DFT results

According to r²SCAN, rhombohedral TiMgSc₂B₄N₂ (space group R3m, no. 160) has a modulus of rigidity of 154 GPa and a Young's modulus of 366 GPa.